{"compound": "K(H2)(SH)", "space_group": "Pmc2_1", "method": "r2SCAN+rVV10", "hole mass along the a-axis [m₀]": 0.63, "effective hole mass along the crystallographic c axis [m₀]": 2.4}
{"compound": "Na2Nb4O7(SeO3)4", "space_group": "P-1", "method": "r²SCAN", "distance between the nearest selenium and oxygen atoms [Å]": 1.66, "distance between the nearest niobium and oxygen atoms [Å]": 1.80, "distance between the nearest sodium and oxygen atoms [Å]": 2.36}
{"compound": "Ba2ZnHfSe5", "space_group": "Cmc2_1", "method": "r2SCAN+rVV10 shifted to the HSE06 gap", "computed offset of the absorption onset above the band gap [eV]": 0.43, "direct absorption edge (α = 10 μm⁻¹) [eV]": 3.18, "α_direct at λ = 589 nm [per μm]": 1.1, "theoretical maximum power conversion efficiency of a 0.5 μm thick solar cell from direct absorption [%]": 18.6}
{"compound": "CoIr2", "space_group": "P-3m1", "method": "r²SCAN", "elastic modulus c11 [GPa]": 622, "elastic modulus c12 [GPa]": 195, "elastic modulus c13 [GPa]": 151, "elastic modulus c33 [GPa]": 580, "elastic modulus c44 [GPa]": 140, "elastic modulus c14 [GPa]": -45.3}
{"compound": "SrMnF5", "space_group": "C2/c", "method": "r2SCAN+U", "mh* (12° from c) [m₀]": 5.1, "effective mass of holes at 12° to the bc-plane normal [m₀]": 11, "hole eff. mass (b direction) [m₀]": 46}
{"compound": "ScZrNi10", "space_group": "Pmmm", "method": "r²SCAN", "Fermi-level density of states [per eV per atom]": 0.72}
{"compound": "Sc2VGaC", "space_group": "P4/mmm", "method": "r²SCAN", "average net Bader charge per Sc atom [e]": 1.56, "average net Bader charge per V atom [e]": 0.81, "average net Bader charge per Ga atom [e]": -1.71, "average net Bader charge per C atom [e]": -2.23}
{"compound": "Fe3Ge4", "space_group": "C2/m", "method": "r²SCAN", "logarithmic derivative of the magnetic moment with respect to volume": 1.19, "bulk modulus −V(∂P/∂V) [GPa]": 106}
{"compound": "LaYCuZn", "space_group": "P4mm", "method": "r²SCAN", "Fermi-level density of states [per eV per atom]": 0.74}
{"compound": "Na3Y2CrO6", "space_group": "C2/m", "method": "HSE", "computed minimum direct band gap [eV]": 4.83}
{"compound": "Pd2ZnAl", "space_group": "Fm-3m", "method": "r²SCAN", "V/N [A^3/atom]": 14.0}
{"compound": "C8H9BF5NS", "space_group": "P-1", "method": "r2SCAN+rVV10", "average net Bader charge per C atom [e]": 0.45, "average net Bader charge per H atom [e]": -0.05, "average net Bader charge per B atom [e]": 1.92, "average net Bader charge per N atom [e]": -1.27, "average net Bader charge per S atom [e]": -0.41, "average net Bader charge per F atom [e]": -0.67}
{"compound": "SrCaZnSbAs", "space_group": "Cmc2_1", "method": "r2SCAN+rVV10", "average volume of strontium atoms by Bader partitioning [Å³]": 21.1, "average volume of calcium atoms by Bader partitioning [Å³]": 13.8, "average volume of zinc atoms by Bader partitioning [Å³]": 17.5, "average volume of antimony atoms by Bader partitioning [Å³]": 46.3, "average volume of arsenic atoms by Bader partitioning [Å³]": 35.3}
{"compound": "C13H7F4N", "space_group": "Pc", "method": "HSE", "computed minimum direct band gap [eV]": 3.15, "computed Eg (with SOC) [eV]": 3.09}
{"compound": "K2BeSnS4", "space_group": "I-4", "method": "r2SCAN+rVV10", "computed minimum direct band gap [eV]": 2.87, "computed Eg (with SOC) [eV]": 2.87}
{"compound": "NaGdTeS", "space_group": "R3m", "method": "r2SCAN+rVV10", "S NQCC (absolute value) [MHz]": 1.56, "highest NQR transition frequency for S [MHz]": 0.782}